DFT results

[RPBE//rev-vdW-DF2] CH3NHC on the (0001) surface of ruthenium (remark: the same calculation in rev-vdW-DF2 missed its lab check): formation energy relative to CH4(g), NH3(g) and H2(g) = 2.31 eV
[HISS] F interstitial in 1:1:2 (In:Ga:Zn) amorphous In-Ga-Zn oxide, site where it relaxes to a fluoride ion in the -1 charge state, F coordinated to two Zn (2.05, 2.36 Å) and one In (2.53 Å), Fermi level at the CBM, referenced to ½F2 (remark: a learned potential made the glass; not checked against measurements; one site in one model): defect formation energy, q = -1 = -3.65 eV
[HSE06 (relaxed in HSE06)] single F-for-O substitution in an amorphous oxide with cation composition In:Ga:Zn = 1:2:1, O site, bond lengths before defect formation: 1.84 Å to Ga, 1.92 Å to Zn, 2.10 Å to In, ε_F at CBM, vs. ½F2 and ½O2 (remark: a learned potential made the glass; not checked against measurements; one site in one model): defect formation energy, q = +1 = -0.46 eV, defect formation energy, q = -1 = 0.36 eV
[HSE06] F on O's site in amorphous InGaZnO4 (cooled at 3 K/ps), at an O site originally bonded to Ga at 1.85 Å, Zn at 1.97 Å, Zn at 2.14 Å, In at 2.21 Å, Fermi level at the conduction band minimum, against ½F2 and ½O2 (remark: a learned potential made the glass; not checked against measurements; one site in one model; includes a lasting rearrangement of the glass): defect formation energy, q = -1 = 1.04 eV
[HISS] molecular O2 interstitial defect in amorphous InZnO (In/Zn = 1/3), void-adjacent site, q = 0 geometry: triplet O2, no metal bond on one O, d(O–Zn) = 2.27 Å for the other, E_F = E_CBM, referenced to gas-phase O2 (remark: a learned potential made the glass; not checked against measurements, and a related check on crystals missed; without dispersion; one site in one model): defect formation energy, q = 0 = 1.34 eV, defect formation energy, q = -1 = -0.08 eV
[HSE06 (relaxed in HSE06)] a-In-Ga-O (In:Ga = 2:1) containing an O_i defect, at a site where it rests at charge 0 as a peroxide ion, with O bonded to In at 2.14 Å, In at 2.15 Å, and O bonded to In at 2.27 Å, In at 2.28 Å, In at 2.63 Å, Fermi level at the conduction band minimum, against ½O2 (remark: a learned potential made the glass; not checked against measurements, and a related check on crystals missed; one site in one model; a lower form of another sort isn't counted): defect formation energy, q = -1 = 0.73 eV
[r2SCAN+rVV10//rev-vdW-DF2] atomic Si adsorbed on Si-terminated TaSi2(10-12) (remark: the same calculation in rev-vdW-DF2 missed its lab check): reaction energy of formation from gaseous SiH4 and gaseous H2 = -0.26 eV
[r2SCAN+rVV10//rev-vdW-DF2] CH2CH(C)O on the (111) surface of molybdenum (remark: the same calculation in rev-vdW-DF2 missed its lab check): formation energy relative to CH4(g), H2O(g) and H2(g) = 1.90 eV
[optB88-vdW//rev-vdW-DF2] CH3CH2CHC on the (111) surface of rhodium (remark: the same calculation in rev-vdW-DF2 missed its lab check): reaction energy of formation from gaseous CH4 and gaseous H2 = 2.52 eV
[DD-PBE0] single N-for-O substitution in an amorphous oxide with cation composition In:Ga:Zn = 3:1:2, relative to half a molecule each of N2 and O2, electron chemical potential at the CBM, O site with original nearest neighbours Zn at 1.93, 1.94 Å and In at 2.05 Å (remark: a learned potential made the glass; not checked against measurements, and a related check on crystals missed; one site in one model): defect formation energy, q = +1 = 5.82 eV, defect formation energy, q = -1 = 4.00 eV
[RPBE//rev-vdW-DF2] dmap adsorbed on Ni(111), dmap: 1-dimethylamino-2-propoxide (remark: the same calculation in rev-vdW-DF2 missed its lab check): formation energy with CH4(g), H2O(g), NH3(g) and H2(g) as reference species = 5.98 eV
[DD-PBE0] one F atom replacing one O atom in amorphous Ga-Zn oxide (Ga:Zn atomic ratio 5:1), site: O, original coordination: 3 Ga (1.85, 1.85, 1.89 Å), Fermi level: CBM, reference states: ½F2 and ½O2 (remark: a learned potential made the glass; not checked against measurements; one site in one model; a lower form of another sort isn't counted): defect formation energy, q = +1 = 1.39 eV
[rev-vdW-DF2] CCCC adsorbed on the Si-terminated (112) surface of tetragonal WSi2 (remark: this method missed its lab check): reaction energy of formation from gaseous CH4 and gaseous H2 = 7.11 eV
[optB88-vdW//rev-vdW-DF2] CH2(ads) on Si-terminated TiSi2(111), C54 phase (remark: the same calculation in rev-vdW-DF2 missed its lab check): reaction energy of formation from gaseous CH4 and gaseous H2 = 0.89 eV
[optB88-vdW//rev-vdW-DF2] CHC adsorbed on Ir(111) precovered with 3.9 O per nm², 1.03 nm² cell (remark: the same calculation in rev-vdW-DF2 missed its lab check on clean surfaces): reaction energy of formation from gaseous CH4 and gaseous H2 = 3.00 eV, change in adsorbate binding energy from the clean surface (positive = weakened, negative = strengthened) = 0.37 eV
[r2SCAN+rVV10//rev-vdW-DF2] CH2C(C)NC adsorbed on the Co/Si termination of CoSi(100) (remark: the same calculation in rev-vdW-DF2 missed its lab check; the slab's lower magnetic state isn't used): formation energy relative to CH4(g), NH3(g) and H2(g) = 6.65 eV
[optB88-vdW//rev-vdW-DF2] CH3CH2C* on the Si-terminated hexagonal MoSi2(10-11) surface (remark: the same calculation in rev-vdW-DF2 missed its lab check): reaction energy of formation from gaseous CH4 and gaseous H2 = 2.18 eV
[RPBE//rev-vdW-DF2] CH3C(CH3)OH adsorbed on Co(0001) (remark: the same calculation in rev-vdW-DF2 missed its lab check): formation energy relative to CH4(g), H2O(g) and H2(g) = 3.83 eV
[RPBE//rev-vdW-DF2] Al(CH3CH(CH2)CH3)3Cl* on Al-terminated RuAl(100) (remark: the same calculation in rev-vdW-DF2 missed its lab check): formation energy relative to Al(s), CH4(g), HCl(g) and H2(g) = 7.97 eV
[HISS] near-interface O vacancy in SiO2/Si(111), depth 2.2 Å in a-SiO2 from interface 2, site with 2 Si bonds, Fermi level at the Si valence-band maximum, referenced to O2 molecules (remark: one site in one model; probably a metastable form; not checked against measurements): formation energy (q = +2) = 5.90 eV, formation energy (q = +1) = 6.73 eV
[HSE06] F on O's site in amorphous In-Ga-Zn oxide (In:Ga:Zn = 1:3:6), at an O site originally bonded to Zn at 1.97 Å, Zn at 1.97 Å, Zn at 1.98 Å, Zn at 2.07 Å, Fermi level at the conduction band minimum, against ½F2 and ½O2 (remark: a learned potential made the glass; not checked against measurements; one site in one model): defect formation energy, q = +1 = -0.56 eV
[RPBE//rev-vdW-DF2] Al(CH3CH(CH2)CH3)2Cp adsorbed on Al-terminated Al3Ti(110) (remark: the same calculation in rev-vdW-DF2 missed its lab check): formation energy relative to gas-phase Al(CH3CH(CH2)CH3)2Cp = 0.34 eV, formation energy relative to Al(s), CH4(g) and H2(g) = 13.19 eV
[HSE06 (relaxed in HSE06)] substitutional fluorine impurity (F_O) in amorphous Ga2O3, site: O, original coordination: 3 Ga (1.83, 1.91, 1.92 Å), Fermi level: CBM, reference states: ½F2 and ½O2 (remark: a learned potential made the glass; not checked against measurements; one site in one model): defect formation energy, q = +1 = 0.78 eV
[r²SCAN] interstitial O in amorphous In-Ga-Zn oxide (In:Ga:Zn = 5:1:3), at a site where it rests at charge 0 as a peroxide ion, with O bonded to Zn at 1.97 Å, In at 2.35 Å, and O bonded to In at 2.11 Å, In at 2.16 Å, Fermi level at the conduction band minimum, against ½O2 (remark: a learned potential made the glass; not checked against measurements, and a related check on crystals missed; a single hole may be bound too weakly; one site in one model): defect formation energy, q = -1 = 0.44 eV